## scheelite-type potassium tetraoxotechnetate(VII), (114) slab
r2SCAN results
surface formation energy: 0.23 J/m^2

## Cs2RbAg3P2 in R-3m, (0001) surface
r2SCAN+rVV10 results
remark: may be polar
surface formation energy: 0.45 J/m^2

## HfRuGa in P-62m, (11-20) surface
r2SCAN results
surface formation energy: 2.38 J/m^2

## SrBi2O6(2-1-12) slab in No. 162
r2SCAN results
surface formation energy: 0.83 J/m^2